crystal & symmetry & theory & one-dimensional rms displacement of La atoms at 0 K [angstrom] & one-dimensional rms displacement of O atoms at 0 K [angstrom] \\
\hline
La2O2(O2) & C2/m & DFT (r2SCAN) & 0.032 & 0.060 \\